Computed values

Q: What does r²SCAN give for HfTi2TaN4 (P-6m2, hexagonal)?
A: The net magnetization is 0.00 μB per atom.

Task: estimate the GGA-PBEsol result for LuZrCo4 (F-43m, cubic).
Answer: net magnetization 0.00 μB per atom